Computed values

With r²SCAN, we obtain for P substituting for Al at the coincidence interface of NiAl(110) with Ru(0001) (one solute atom per 0.93 nm², matched at 8:15 surface cells, rotated by 30°, Ru strained by -0.2% and -2.2%) (remark: not checked against measurements; an idealized interface, with no sites tried inside the Ru; the conductor would break within itself first) a free-surface segregation energy from a substitutional site in bulk NiAl (negative if bound) (solute on the NiAl fracture surface) of -1.10 eV.